DFT results

| Formula | Space group | Theory | Remark | Heat of formation [eV/atom] |
|---|---|---|---|---|
| Ag1 Au1 Ba4 N2 Rh2 | I4/mmm, No. 139 | PET-OMat-S (machine-learned potential) | - | -0.54 |
| La2AsSe | P4/mmm | r2SCAN+SOC | doubtful: it includes the strain energy of another functional's geometry | -2.10 |
| Ba3 C3 N3 Rh1 | P6<sub>3</sub>/m, No. 176 | PBEsol | - | -0.64 |
| Cu1 S3 Sc1 Sn1 | Cmc2<sub>1</sub>, No. 36 | MACE-MPA-0 (machine-learned potential) | - | -0.98 |